First-principles data

crystal, space group, theory, V/N [A^3/atom]
Pr2ScIrO6, P21/c, r²SCAN, 12.8
CsNaAc2O4, P3m1, r²SCAN, 20.2